DFT results

defect chalcopyrite zinc indium telluride, at p = 6 GPa | DFT (LDA) | frequency of the lowest Γ-point optical mode (negative values denote imaginary frequencies) 42.20 cm^-1
bismuth chromite [No. 155], -2% uniaxial deformation along [0001] | PET-OMat-S (machine-learned potential) | frequency of the lowest Γ-point optical mode (negative values denote imaginary frequencies) 102.0 cm^-1